Crystal, System, Functional, Remark, Nuclear quadrupole coupling constant C_Q of ¹⁷O [MHz], Asymmetry parameter of the nuclear quadrupole interaction
InGaZnO₄ in a low-density amorphous state at 5.53 g/cm³, "O atom (bonded to 2 In and 2 Zn; 3.22 Å from the defect) at interstitial H (charge +1; as a hydroxyl; nearest metals Ga at 2.4 Å, In at 2.7 Å, Ga at 2.8 Å, Zn at 2.9 Å and In at 3.5 Å)", r²SCAN, "such values missed their lab check; a learned potential made the glass; the sign means little, as η is near 1", -2.85, 0.91